Computed values

## La$_2$YNi$_2$ (Cmmm)
DFT-r2SCAN results
volume: 25.0 Å³/atom